Calculated properties

Crystal & Symmetry & Method & Result \\
\hline
CdMgGeCl$_6$ & P4$_2$nm, tetragonal & r2SCAN+rVV10 & n(Cd 4d) per atom summed over filled states 10; normalized first moment of the occupied Cd 4d projected density of states about the VBM -7.53 eV; n(Ge 4s) per atom summed over filled states 2.0; normalized first moment of the occupied Ge 4s projected density of states about the VBM -5.48 eV; n(Ge 4p) per atom summed over filled states 1.5; n(Cl 3p) per atom summed over filled states 5.6 \\
Cu$_4$KF$_8$ & C2/m, monoclinic & r2SCAN+U & n(K 3p) per atom summed over filled states 6.0; barycentre of the filled part of the K 3p band referenced to the Fermi energy -13.60 eV; n(Cu 3d) per atom summed over filled states 9.3; barycentre of the filled part of the Cu 3d band referenced to the Fermi energy -4.33 eV; n(F 2p) per atom summed over filled states 5.7; barycentre of the filled part of the F 2p band referenced to the Fermi energy -5.88 eV \\
CuHgSCl & Pbam & r2SCAN+rVV10 & n(Cl 3p) per atom summed over filled states 5.7; normalized first moment of the occupied Cl 3p projected density of states about the VBM -3.85 eV \\
WK$_2$Br$_2$Cl$_4$ & I4/m, tetragonal & r2SCAN+U+rVV10 & n(K 3p) per atom summed over filled states 6.0; normalized first moment of the occupied K 3p projected density of states about the VBM -12.21 eV; n(W 5d) per atom summed over filled states 4.2; n(Br 4p) per atom summed over filled states 5.5; normalized first moment of the occupied Br 4p projected density of states about the VBM -1.69 eV; n(Cl 3p) per atom summed over filled states 5.5 \\
Sr3GaTi2O9 & P-3m1 & DFT (r2SCAN) & n(Ga 4s) per atom summed over filled states 0.5; barycentre of the filled part of the Ga 4s band referenced to the Fermi energy -5.92 eV; n(Ga 4p) per atom summed over filled states 0.7; barycentre of the filled part of the Ga 4p band referenced to the Fermi energy -3.79 eV; n(Ti 3d) per atom summed over filled states 2.0; barycentre of the filled part of the Ti 3d band referenced to the Fermi energy -3.08 eV \\
TlYIn2I6 & R3 & r2SCAN+rVV10 & n(Tl 6s) per atom summed over filled states 2.0; normalized first moment of the occupied Tl 6s projected density of states about the VBM -4.43 eV; n(Tl 6p) per atom summed over filled states 0.9; n(Y 4d) per atom summed over filled states 1.8; n(In 5s) per atom summed over filled states 2.0; normalized first moment of the occupied In 5s projected density of states about the VBM -2.67 eV \\
Sn$_3$ZnMg$_3$ & Cmmm, orthorhombic & DFT (r2SCAN) & n(Zn 3d) per atom summed over filled states 10; barycentre of the filled part of the Zn 3d band referenced to the Fermi energy -7.56 eV; n(Sn 5s) per atom summed over filled states 1.7; barycentre of the filled part of the Sn 5s band referenced to the Fermi energy -7.23 eV; n(Sn 5p) per atom summed over filled states 3.3; barycentre of the filled part of the Sn 5p band referenced to the Fermi energy -2.87 eV \\
Sr$_8$SbAs$_5$ & I$\bar{4}$, tetragonal & r2SCAN+rVV10 & n(Sb 5s) per atom summed over filled states 1.8; barycentre of the filled part of the Sb 5s band referenced to the Fermi energy -8.06 eV; n(Sb 5p) per atom summed over filled states 4.7; barycentre of the filled part of the Sb 5p band referenced to the Fermi energy -1.06 eV; n(As 4s) per atom summed over filled states 1.8; barycentre of the filled part of the As 4s band referenced to the Fermi energy -9.08 eV \\